| compound | space group | method | result |
|---|---|---|---|
| Ba | Fm-3m | WC | density of states within about 0.2 eV of the Fermi energy 1.278 states/eV per atom; average Fermi velocity 4.844 10⁵ m/s |
| A15 Nb₃Ir | - | DFT-PBEsol | density of states within about 0.2 eV of the Fermi energy 0.683 states/eV per atom; Voigt–Reuss–Hill shear modulus 109.2 GPa; isotropic Young's modulus in the Voigt–Reuss–Hill (VRH) scheme 284.5 GPa; elastic constant C11 456.0 GPa; elastic constant C12 133.2 GPa; elastic constant C44 83.63 GPa |